DFT results

Within rev-vdW-DF2, CH3Cl* on Si-terminated NbSi2(10-12) (remark: this method missed its lab check on binding energies) is found to have an adsorption Gibbs free energy ΔG_ads(T, p) at T = 200 °C and p = 10 Pa, harmonic approximation of 0.70 eV, an adsorption Gibbs free energy ΔG_ads(T, p) at T = 300 °C and p = 10 Pa, harmonic approximation of 0.92 eV and an adsorption Gibbs free energy ΔG_ads(T, p) at T = 400 °C and p = 10 Pa, harmonic approximation of 1.13 eV.

SiH2I2 adsorbed on Si-terminated ZrSi2(021) (axes c < a < b) was studied in optB88-vdW//rev-vdW-DF2 (remark: the same calculation in rev-vdW-DF2 missed its lab check on binding energies; some starts fell apart, so it may be short-lived), where its adsorption Gibbs free energy ΔG_ads(T, p) at T = 200 °C and p = 10 Pa, harmonic approximation equals 0.55 eV, its adsorption Gibbs free energy ΔG_ads(T, p) at T = 300 °C and p = 10 Pa, harmonic approximation equals 0.80 eV and its adsorption Gibbs free energy ΔG_ads(T, p) at T = 400 °C and p = 10 Pa, harmonic approximation equals 1.05 eV.

Within r2SCAN+rVV10//rev-vdW-DF2, CH3F/IrSi(011), Si-terminated, axes b < a < c (remark: the same calculation in rev-vdW-DF2 missed its lab check on binding energies) is found to have an adsorption Gibbs free energy ΔG_ads(T, p) at T = 200 °C and p = 10 Pa, harmonic approximation of 0.59 eV, an adsorption Gibbs free energy ΔG_ads(T, p) at T = 300 °C and p = 10 Pa, harmonic approximation of 0.79 eV and an adsorption Gibbs free energy ΔG_ads(T, p) at T = 400 °C and p = 10 Pa, harmonic approximation of 0.99 eV.

Within r2SCAN+rVV10//rev-vdW-DF2, Pt(MeCp)(CH3)3 adsorbed on Pt(111) (remark: the same calculation in rev-vdW-DF2 missed its lab check on binding energies) is found to have an adsorption Gibbs free energy ΔG_ads(T, p) at T = 200 °C and p = 10 Pa, harmonic approximation of -0.43 eV, an adsorption Gibbs free energy ΔG_ads(T, p) at T = 300 °C and p = 10 Pa, harmonic approximation of -0.13 eV and an adsorption Gibbs free energy ΔG_ads(T, p) at T = 400 °C and p = 10 Pa, harmonic approximation of 0.17 eV.